Q: What does PBE give for a sheet of W4TeSe7 (remark: doubtful)?
A: The WF is 4.86 eV.

Q: What does PBEsol give for the (001) surface plane of NaCl-type lanthanum monoantimonide (16.1 Å thick)?
A: The WF is 3.89 eV.

Q: What does RPBE give for the (001) surface plane of VW2Si6 [Fmmm] (13.6 Å thick) (remark: doubtful: it includes the strain energy of another functional's geometry)?
A: The surface energy σ is 2.15 J/m2.

Task: estimate the MACE-MPA-0 (machine-learned potential) result for an antimony atom occupying a germanium lattice site in ilmenite-type zinc metagermanate (substituted fraction x = 1/8).
Answer: ΔE_sub 1.07 eV